Calculated properties

r2SCAN gives the point defect Rh_Co (site 2 of 4) in ScHf2NbCo8 in R3m (on 1 of 24 sublattice sites) a density of states within about 0.4 eV of the Fermi level of 1.228 states/eV per atom. PBEsol gives the point defect Al_P^× (site 1 of 5) in In4Al2NP5 in Pm (24-atom cell, chemical potentials of the pure elements) (remark: doubtful) a formation energy of 3.28 eV. r2SCAN predicts that the point defect P_O in 2H-CuAlO2 (on 1 of 16 sublattice sites) has a net spin moment of the cell of 1.002 μB and a largest spin moment on one atom of 0.282 μB. PBEsol+DMFT predicts that Ag substituting for Si in Co3Si in P63/mmc (1 in 6) has a largest lasting moment of a d shell in the paramagnet of 0.526 μB and a largest instantaneous moment of a d shell of 1.513 μB. B3LYP predicts that Ta substituting for Bi (next to 3 Bi) in Bi3Te2S in P-3m1 (1 in 18) (remark: doubtful) has a calculated widest gap near the Fermi level of 0.535 eV and a calculated gap between filled and empty levels of 0.535 eV. PBEsol predicts that the point defect Ta_V^× in Ta2VFe3 in R-3m (calculated in a cell of 24 atoms) has a density of states within about 0.4 eV of the Fermi level of 1.199 states/eV per atom, a spin polarisation near the Fermi level of -11.04 %, a net spin moment of the cell of 7.973 μB and a largest spin moment on one atom of 0.748 μB. r²SCAN0 gives Al3Ga3N2P3As in Cm a calculated band gap of 1.87 eV. PBEsol gives the point defect Bi_Sb in MgCuSb in Cmc21 (on 1 of 8 sublattice sites) a density of states within about 0.4 eV of the Fermi level of 0.174 states/eV per atom.